First-principles data

| Formula | Symmetry | Method | Computed smallest direct gap [eV] |
|---|---|---|---|
| rhombohedral BiInCd2O6 | R3, rhombohedral | r2SCAN0 | 2.428 |
| LuScTa2N4O2 | Fmm2 | mBEEF | 1.594 |